| Formula | Case | Functional | Remark | Eth (thermochemical, 0 K) [eV] |
|---|---|---|---|---|
| gas-phase dissociative electron attachment e⁻ + GeCl2(SMe2) → GeCl(SMe2) + Cl⁻ | - | CCSD(T)//ωB97X-D3(BJ) | not checked against measurements | 0.47 |
| gas-phase electron-impact dissociative ionization Rh(SiH3)(CO)3 + e⁻ → SiH3⁺ + Rh(CO)3 + 2e⁻ | - | CCSD(T)//ωB97X-D3(BJ) | not checked against measurements | 11.02 |
| gas-phase ion-pair formation e⁻ + FeCpEt(CO)2 → FeCp(CO)2⁻ + C2H5⁺ + e⁻ | - | r2SCAN-D4//ωB97X-D3(BJ) | not checked against measurements; the double hybrid and the other functionals disagree | 8.50 |
| gas-phase dissociative electron attachment e⁻ + TaCl5(NCMe) → TaCl4(NCMe)⁻ (rearranged) + Cl | NCMe: acetonitrile | PBE0-D3(BJ)//ωB97X-D3(BJ) | not checked against measurements | 0.81 |
| gas-phase dissociative electron attachment e⁻ + SbCl3(SMe2) → SbCl2(SMe2) + Cl⁻ | - | r2SCAN-D4//ωB97X-D3(BJ) | not checked against measurements | -0.12 |
| gas-phase ion-pair formation e⁻ + SnMe2(NMe2) → SnMe2⁻ + NMe2⁺ (rearranged) + e⁻ | - | ωB97M-V//ωB97X-D3(BJ) | not checked against measurements | 6.59 |
| gas-phase electron-impact dissociative ionization Fe(CO)4(PF3) + e⁻ → PF3⁺ + Fe(CO)4 + 2e⁻ | - | B2GP-PLYP-D3(BJ)//ωB97X-D3(BJ) | not checked against measurements; the double hybrid and the other functionals disagree; a ground state's spin is unsure; spin-contaminated | 14.67 |
| gas-phase ion-pair formation e⁻ + Co(CO)2(NO)(PMe3) → Co(CO)(NO)(PMe3)⁻ + CO⁺ + e⁻ | - | r2SCAN-D4//ωB97X-D3(BJ) | not checked against measurements | 14.85 |
| gas-phase dissociative ionization e⁻ + Cr(CO)4(CNMe) → Cr(CO)3(CNMe)⁺ + CO + 2 e⁻ | CNMe: methyl isocyanide | ωB97M-V//ωB97X-D3(BJ) | far from the other functionals; a ground state's spin is unsure | 6.99 |
| the gas-phase dissociative ionization e⁻ + Ge(NMe2) → Ge + NMe2⁺ (rearranged) + 2 e⁻ | - | r2SCAN-D4//ωB97X-D3(BJ) | not checked against measurements; an atom's spin-orbit lowering may be too small | 9.12 |
| the gas-phase dissociative electron attachment e⁻ + Sn(hmds)(OH) → Sn(OH) + hmds⁻ | hmds: bis(trimethylsilyl)amido | PBE0-D3(BJ)//ωB97X-D3(BJ) | not checked against measurements | 0.98 |
| the gas-phase ion-pair formation e⁻ + LaH(OEt)2 → La(OEt)2⁺ + H⁻ + e⁻ | - | ωB97M-V//ωB97X-D3(BJ) | not checked against measurements | 6.79 |
| gas-phase dissociative ionization e⁻ + HfEt(NMe2)3 → HfEt(NMe2)2 + NMe2⁺ (rearranged) + 2 e⁻ | - | r2SCAN-D4//ωB97X-D3(BJ) | not checked against measurements | 9.94 |
| gas-phase ion-pair formation e⁻ + Sc(NEtMe)2(OH) → Sc(NEtMe)(OH)⁻ (rearranged) + NEtMe⁺ (rearranged) + e⁻ | - | ωB97M-V//ωB97X-D3(BJ) | not checked against measurements | 8.27 |
| gas-phase dissociative ionization e⁻ + TiH(iPr)3 → Ti(iPr)3⁺ (rearranged) + H + 2 e⁻ | - | B2GP-PLYP-D3(BJ)//ωB97X-D3(BJ) | not checked against measurements | 7.94 |
| the gas-phase dissociative ionization e⁻ + Se(OH)(OtBu) → Se(OH) + OtBu⁺ (rearranged) + 2 e⁻ | - | ωB97M-V//ωB97X-D3(BJ) | not checked against measurements | 8.30 |
| gas-phase ion-pair formation e⁻ + La(NH2)(OEt)2 → La(OEt)2⁺ + NH2⁻ + e⁻ | - | CCSD(T)//ωB97X-D3(BJ) | not checked against measurements | 7.84 |
| gas-phase ion-pair formation e⁻ + ZnMe(NC4H8) → ZnMe⁻ + NC4H8⁺ (rearranged) + e⁻ | ligand: pyrrolidino | CCSD(T)//ωB97X-D3(BJ) | not checked against measurements | 7.55 |
| the gas-phase dissociative electron attachment e⁻ + Hf(CF3)(NMe2)3 → Hf(CF3)(NMe2)2⁻ + NMe2 | - | ωB97M-V//ωB97X-D3(BJ) | not checked against measurements | 3.86 |
| the gas-phase dissociative ionization e⁻ + 1,2,4,5-C6H2F4 → C6HF4 (SMILES Fc1[c]c(F)c(F)cc1F) + H⁺ + 2 e⁻ | parent molecule: 1,2,4,5-tetrafluorobenzene | CCSD(T)//ωB97X-D3(BJ) | - | 18.65 |
| dissociative attachment process e + MoF5(SH) → F + MoF4(SH)⁻ in the gas phase | - | CCSD(T)//ωB97X-D3(BJ) | not checked against measurements; some of this molecule's thresholds have a large triples correction | 0.07 |
| the gas-phase dissociative electron attachment e⁻ + MnCp(CO)(NH3) → Mn(CO)(NH3) + Cp⁻ | - | ωB97M-V//ωB97X-D3(BJ) | not checked against measurements; a ground state's spin is unsure; spin-contaminated | 1.45 |
| gas-phase electron-impact dissociative ionization W(CO)3(N2) + e⁻ → N2⁺ + W(CO)3 + 2e⁻ | - | CCSD(T)//ωB97X-D3(BJ) | not checked against measurements | 16.48 |
| gas-phase ion-pair formation e⁻ + TiCp(OMe) → TiCp⁺ + OCH3⁻ + e⁻ | - | CCSD(T)//ωB97X-D3(BJ) | not checked against measurements | 9.23 |